Calculated properties

Calculations on orthorhombic V3CrW2 (space group Amm2) with SevenNet-0 (machine-learned potential) yield a formation energy of -0.19 eV/atom.
Calculations on tetragonal ZrGaSi2 (space group I4/mmm) with HSE06 yield a formation energy of -0.28 eV/atom.
With WC, we obtain for orthorhombic BaMgZn2 (space group Amm2) a formation energy of -0.05 eV/atom.
Calculations on rhombohedral MgSn2 (space group R-3m) with vdW-DF2 yield a formation energy of -0.01 eV/atom.
Calculations on orthorhombic Hf2NiSi2 (space group Immm) with r²SCAN+rVV10 yield a formation energy of -0.89 eV/atom.
With LDA, we obtain for orthorhombic ordered CdS0.25Se0.75 (space group Pmmm) (remark: doubtful: it includes the strain energy of another functional's geometry) a formation energy of -0.48 eV/atom.
Measurements on BeO (bromellite, P63mc) find a formation enthalpy of -609.4 kJ/mol, or -3.158 eV/atom (298.15 K). Calculations on BeO (space group Fm-3m) with PBEsol yield a formation energy of -2.40 eV/atom.
With HSE06, we obtain for cubic AgCu4Sn (space group F-43m) a formation energy of 0.00 eV/atom.
With PET-OMAD-S (machine-learned potential), we obtain for monoclinic Mg3Pd6Ag2Au (space group C2/m) a formation energy of -0.47 eV/atom.
With r²SCAN+D3(BJ), we obtain for rhombohedral GeSbTe3 (space group R-3) a formation energy of -0.11 eV/atom.
Calculations on monoclinic Ti4CN2O (space group P2/m) with LDA yield a formation energy of -2.11 eV/atom.
With PBEsol, we obtain for tetragonal YAu4 (space group I4/mmm) a formation energy of -0.53 eV/atom.